DFT results

MACE-MPA-0 (machine-learned potential) gives Co1 Mn1 Si2 (P2<sub>1</sub>, monoclinic) a formation enthalpy of -0.55 eV per atom. r2SCAN+SOC gives As4 Hf3 Rh4 Ti1 (Pm, monoclinic) (remark: doubtful: it includes the strain energy of another functional's geometry) a formation enthalpy of -1.03 eV per atom. HSE predicts that Hg1 Lu1 Sn2 (P4/nmm, tetragonal) (remark: doubtful: it includes the strain energy of another functional's geometry) has a formation enthalpy of -0.37 eV per atom. OFR2 gives Y5LiIn4 (P4/mmm) (remark: doubtful: it includes the strain energy of another functional's geometry) a formation enthalpy of -0.45 eV per atom. LDA gives Cu<sub>3</sub>Ge (tricopper germanide) (P6<sub>3</sub>/mmc, hexagonal) (remark: doubtful: it includes the strain energy of another functional's geometry) a formation enthalpy of -0.02 eV per atom. HSE predicts that Ba2 S1 Se1 Sn1 Te2 (Immm, orthorhombic) (remark: doubtful: it includes the strain energy of another functional's geometry) has a formation enthalpy of -1.30 eV per atom. GGA-PBEsol predicts that Ir1 Mo1 Ta1 Ti1 (F-43m, cubic) has a formation enthalpy of -0.58 eV per atom. LDA predicts that Ti6TeS (Pm) (remark: doubtful: it includes the strain energy of another functional's geometry) has a formation enthalpy of -0.65 eV per atom.